Simulation summary

crystal & symmetry & method & net spin moment [μB per atom] \\
\hline
trigonal CoIr$_{2}$ & P$\bar{3}$m1 & DFT-r2SCAN & 0.61 \\